Computed values

With hybrid DFT (HSE06), we obtain for Mn2PtPdNi2 [P4/mmm] a net moment of 1.8 μB/atom.